First-principles data

According to DFT-r2SCAN, Zr2FeH5 (space group P4/ncc, #130) has a plasma frequency of 2.35 eV, a rms Fermi velocity of 3.01 ×10⁵ m/s, a resistivity times mean free path of 28.4 ×10⁻¹⁶ Ω m², a lowest plasma frequency of 2.28 eV, a highest plasma frequency of 2.38 eV and a resistivity times mean free path along best axis of 28.0 ×10⁻¹⁶ Ω m².
According to DFT-r2SCAN, Ca2Pd5InGe2 (space group P4/mbm, #127) has a plasma frequency of 3.80 eV, a rms Fermi velocity of 5.27 ×10⁵ m/s, a resistivity times mean free path of 20.2 ×10⁻¹⁶ Ω m², a lowest plasma frequency of 2.98 eV, a highest plasma frequency of 5.06 eV and a resistivity times mean free path along best axis of 13.4 ×10⁻¹⁶ Ω m².
At the DFT-r2SCAN level, Nb2Mo8Mn (space group C2/m, #12) shows a plasma frequency of 4.22 eV, a rms Fermi velocity of 4.03 ×10⁵ m/s, a resistivity times mean free path of 12.4 ×10⁻¹⁶ Ω m², a lowest plasma frequency of 3.76 eV, a highest plasma frequency of 4.91 eV and a resistivity times mean free path along best axis of 9.48 ×10⁻¹⁶ Ω m².
At the DFT-r2SCAN level, D03 Ni3Sn shows a plasma frequency of 5.99 eV, a rms Fermi velocity of 5.16 ×10⁵ m/s and a resistivity times mean free path of 7.11 ×10⁻¹⁶ Ω m².
At the DFT-r2SCAN level, La6GaGe2 (space group Immm, #71) shows a plasma frequency of 1.52 eV, a rms Fermi velocity of 2.15 ×10⁵ m/s, a resistivity times mean free path of 49.7 ×10⁻¹⁶ Ω m², a lowest plasma frequency of 1.11 eV, a highest plasma frequency of 1.90 eV and a resistivity times mean free path along best axis of 35.4 ×10⁻¹⁶ Ω m².
At the DFT-r2SCAN level, YNi4P2 (space group R-3m, #166) shows a plasma frequency of 4.52 eV, a rms Fermi velocity of 4.14 ×10⁵ m/s, a resistivity times mean free path of 10.7 ×10⁻¹⁶ Ω m², a lowest plasma frequency of 2.43 eV, a highest plasma frequency of 5.26 eV and a resistivity times mean free path along best axis of 8.13 ×10⁻¹⁶ Ω m².
At the DFT-r2SCAN level, Ta8B11 (space group Imm2, #44) shows a plasma frequency of 4.16 eV, a rms Fermi velocity of 5.47 ×10⁵ m/s, a resistivity times mean free path of 16.5 ×10⁻¹⁶ Ω m², a lowest plasma frequency of 3.82 eV, a highest plasma frequency of 4.53 eV and a resistivity times mean free path along best axis of 13.7 ×10⁻¹⁶ Ω m².
At the DFT-r2SCAN level, Y3GeS2 (space group P-3m1, #164) shows a plasma frequency of 3.78 eV, a rms Fermi velocity of 6.54 ×10⁵ m/s, a resistivity times mean free path of 23.0 ×10⁻¹⁶ Ω m², a lowest plasma frequency of 3.44 eV, a highest plasma frequency of 3.94 eV and a resistivity times mean free path along best axis of 21.3 ×10⁻¹⁶ Ω m².
At the DFT-r2SCAN level, Ba2PtAg3 (space group Fmmm) shows a plasma frequency of 3.53 eV, a rms Fermi velocity of 6.17 ×10⁵ m/s, a resistivity times mean free path of 25.9 ×10⁻¹⁶ Ω m², a lowest plasma frequency of 2.83 eV, a highest plasma frequency of 4.02 eV and a resistivity times mean free path along best axis of 20.1 ×10⁻¹⁶ Ω m².
At the DFT-r2SCAN level, BaAu2Zn2In (space group P-3m1, #164) shows a plasma frequency of 5.43 eV, a rms Fermi velocity of 7.87 ×10⁵ m/s, a resistivity times mean free path of 15.3 ×10⁻¹⁶ Ω m², a lowest plasma frequency of 1.46 eV, a highest plasma frequency of 6.57 eV and a resistivity times mean free path along best axis of 10.7 ×10⁻¹⁶ Ω m².
According to r2SCAN+rVV10, VSiTe (space group P4/nmm, #129) has a plasma frequency of 2.28 eV, a rms Fermi velocity of 2.47 ×10⁵ m/s, a resistivity times mean free path of 24.7 ×10⁻¹⁶ Ω m², a lowest plasma frequency of 1.56 eV, a highest plasma frequency of 2.56 eV and a resistivity times mean free path along best axis of 19.6 ×10⁻¹⁶ Ω m².
According to DFT-r2SCAN, La3Ni2 (space group C2/m) has a plasma frequency of 2.63 eV, a rms Fermi velocity of 3.00 ×10⁵ m/s, a resistivity times mean free path of 22.9 ×10⁻¹⁶ Ω m², a lowest plasma frequency of 2.17 eV, a highest plasma frequency of 3.15 eV and a resistivity times mean free path along best axis of 16.6 ×10⁻¹⁶ Ω m².
According to DFT-r2SCAN, Ta2Nb4Ga3C3 (space group C2/c, #15) has a plasma frequency of 4.32 eV, a rms Fermi velocity of 5.00 ×10⁵ m/s, a resistivity times mean free path of 14.4 ×10⁻¹⁶ Ω m², a lowest plasma frequency of 2.52 eV, a highest plasma frequency of 4.99 eV and a resistivity times mean free path along best axis of 11.2 ×10⁻¹⁶ Ω m².
According to DFT-r2SCAN, CaCuGa (space group Pnma, #62) has a plasma frequency of 4.01 eV, a rms Fermi velocity of 5.44 ×10⁵ m/s, a resistivity times mean free path of 18.1 ×10⁻¹⁶ Ω m², a lowest plasma frequency of 3.43 eV, a highest plasma frequency of 4.45 eV and a resistivity times mean free path along best axis of 15.1 ×10⁻¹⁶ Ω m².
At the r2SCAN+rVV10 level, cobalt monoselenide (space group Pmmn, #59) shows a plasma frequency of 1.60 eV, a rms Fermi velocity of 2.10 ×10⁵ m/s, a resistivity times mean free path of 42.6 ×10⁻¹⁶ Ω m², a lowest plasma frequency of 1.19 eV, a highest plasma frequency of 2.03 eV and a resistivity times mean free path along best axis of 27.8 ×10⁻¹⁶ Ω m².
At the DFT-r2SCAN level, Rh10BP4 (space group R-3m, #166) shows a plasma frequency of 5.50 eV, a rms Fermi velocity of 6.43 ×10⁵ m/s, a resistivity times mean free path of 11.0 ×10⁻¹⁶ Ω m², a lowest plasma frequency of 4.49 eV, a highest plasma frequency of 5.94 eV and a resistivity times mean free path along best axis of 9.35 ×10⁻¹⁶ Ω m².